Relaxed structures from a DFT study of the gas-phase protolysis MoF5 + CH3CH(CH3)OH → Mo(CH3CH(CH3)O)F4 + HF

They can include metastable forms and fragments. Learned potentials proposed many of the starting structures.

A free molecule (3 C, 4 F, 7 H, 1 Mo and 1 O atoms, doublet), relaxed in ωB97X-D3(BJ):
16
pbc="F F F"
Mo 1.656 1.347 0.765
C -1.223 -0.367 -1.626
H -1.564 -1.362 -1.952
H -2.104 0.239 -1.366
H -0.7 0.114 -2.466
C -0.301 -0.511 -0.428
H 0.594 -1.093 -0.696
C -0.968 -1.116 0.796
H -0.257 -1.193 1.632
H -1.327 -2.129 0.561
H -1.828 -0.503 1.108
O 0.144 0.839 -0.088
F 2.24 -0.448 0.838
F 3.018 1.708 -0.385
F 1.475 1.328 2.574
F 1.146 3.148 0.733

The reactants' complex (3 C, 5 F, 8 H, 1 Mo and 1 O atoms, doublet), relaxed in ωB97X-D3(BJ):
18
pbc="F F F"
Mo 2.336 0.148 -0.104
F 2.027 1.906 -0.454
F 1.783 0.418 1.678
F 2.062 -1.648 0.128
F 4.102 0.224 0.378
F 2.762 -0.164 -1.905
C -2.062 0.723 -0.672
H -2.399 -0.083 -1.346
H -2.906 0.987 -0.017
H -1.797 1.603 -1.276
C -0.882 0.269 0.168
H -0.526 1.091 0.805
C -1.148 -0.967 1.007
H -0.256 -1.251 1.582
H -1.453 -1.816 0.372
H -1.967 -0.764 1.714
O 0.255 0.03 -0.729
H 0.067 -0.705 -1.33
